Simulation summary

1. Sc2MoO6 in P321: G0W0 with the Bethe-Salpeter equation (from r2SCAN) lowest zero-momentum exciton energy E_X (G0W0/BSE) 3.25 eV, theoretical exciton binding energy included in the optical gap 0.70 eV
2. wolframite TaInO4: G0W0 with the Bethe-Salpeter equation (from r2SCAN) lowest zero-momentum exciton energy E_X (G0W0/BSE) 5.34 eV, theoretical exciton binding energy included in the optical gap 0.65 eV